When diffusion of interstitial N in Mo2C (dimolybdenum carbide) (space group Pbcn) (at rest N takes a site of C and pushes that atom out) is calculated with PBEsol on rescaled r2SCAN geometries (remark: not checked against measurements; the lowest interstitial has a host atom off its site, which may take a high barrier to reach; in the undisturbed crystal it would dissolve less, bind to vacancies more strongly and perhaps move faster; reaching this path from the most stable site may cost more), the Em along [001] (no ZPE) is 1.72 eV and the ZPE-corrected migration barrier in the [001] direction (ZPE from r2SCAN) is 1.70 eV.